[HSE06 + transition-state theory with r2SCAN prefactors] low-density a-InGaZnO4 containing one V_O, ρ = 4.75 g cm⁻³ (remark: a learned potential made the glass; not checked against measurements): sample-to-sample standard deviation of the diffusion activation energy, charge +2, 100–400 °C = 0.13 eV